Pnma YScO3(100) on R-3c LaAlO3(10-14) was studied in r2SCAN+rVV10 with HSE06 band edges, where its valence offset (film less substrate) equals -0.120 eV and its conduction offset (film less substrate) equals 0.939 eV.
Within r2SCAN+rVV10 with HSE06 band edges, the cubic KMgF3(100)/cubic ZrOS(100) interface, fit 2 is found to have a valence offset (film less substrate) of -4.93 eV and a conduction offset (film less substrate) of 1.39 eV.
Within r2SCAN+rVV10 with HSE06 band edges, the hexagonal PbI2(0001) [4H polytype]/rhombohedral CsICl2(01-12) interface, fit 2 is found to have a valence offset (film less substrate) of 0.203 eV and a conduction offset (film less substrate) of -0.804 eV.
Within r2SCAN+rVV10 with HSE06 band edges, the cubic SrO(100)/orthorhombic CuSbS2(001) interface is found to have a valence offset (film less substrate) of -0.696 eV and a conduction offset (film less substrate) of 2.44 eV.